Computed values

Q: What does LAK on r2SCAN geometries give for an O atom (neighbours Zn at 1.99 Å (which has 3 O), Ga at 1.99 Å (5 O), Ga at 2.05 Å (5 O), In at 2.20 Å (6 O); 2.74 Å from the defect) at an O vacancy (charge 0; the missing O was bonded to 1 Ga and 2 Zn; nearest metals Ga at 1.5 Å, Zn at 1.7 Å, Zn at 1.9 Å, Ga at 2.7 Å and Ga at 2.7 Å) in amorphous InGaZnO4 quenched at 270 K/ps (remark: such values missed their lab check; a learned potential made the glass; includes a lasting rearrangement of the glass)?
A: The quadrupole coupling C_Q of ¹⁷O is -1.24 MHz and the field-gradient asymmetry η is 0.16.